the Σ3 (55$\bar{7}$)/($\bar{1}$$\bar{1}$3) [1$\bar{1}$0] asymmetric tilt grain boundary in rhodium, fcc phase was studied in r2SCAN, where its shortest Rh-Rh distance equals 2.42 Å.